- Ni<sub>2</sub>AgIn<sub>4</sub> in R-3m: DFT (PBEsol) C<sub>33</sub> 126.6 GPa, C<sub>44</sub> 39.96 GPa, Poisson's ratio ν<sub>H</sub> in the Hill approximation 0.353, longitudinal acoustic velocity (polycrystalline average) 3.848 km/s, shear sound speed (polycrystalline) 1.831 km/s, Debye temperature from elastic constants 228.0 K
- Ca<sub>3</sub>AsBrCl<sub>2</sub> in P4/mmm: DFT (PBEsol) mean atomic volume 27.2 Å3/atom